crystal, symmetry, system, method, remark, effective mass of electrons [m_0]
C16H10ZnN4O2, No. 2, -2.4% uniaxial strain along [100], GAM, doubtful, 6.16
As2O3, No. 160, -2% uniaxial strain along [1-100], HSE06+D3, doubtful, 0.41